Calculated properties

amorphous InGaZnO4 surface with OH at an areal density of 6.9 nm⁻², C atom (bonded to O and 2 C) of intact adsorbed hexafluoroacetylacetone (enol), areal coverage of 0.86 per square nanometer by r2SCAN ΔSCF on r2SCAN+rVV10 geometries (remark: not checked against measurements; one small patch, and a learned potential made the glass; the surface is metastable, as it has a lower form; at best metastable, as a reacted form is lower; a bond of the surface opens) -> core-level C 1s binding-energy shift (relative to C bonded to O and 2 C in gaseous Hhfac, 1.31, 1.36 and 1.52 Å from its heavy neighbours) -2.73 eV, initial-state part of the C 1s shift (relative to C bonded to O and 2 C in gaseous Hhfac, 1.31, 1.36 and 1.52 Å from its heavy neighbours) -1.66 eV, final-state (screening) part of the C 1s shift (relative to C bonded to O and 2 C in gaseous Hhfac, 1.31, 1.36 and 1.52 Å from its heavy neighbours) -1.07 eV